Simulation summary

Crystal; Symmetry; Method; Remark; Mixing enthalpy with respect to Fm-3m Cs2InBiCl6 and Fm-3m Cs2InBiBr6 [meV atom⁻¹]
Cs2InBiBr5Cl; No. 107; PBE; doubtful: the cell and its end members may not have kept one structure; 1.093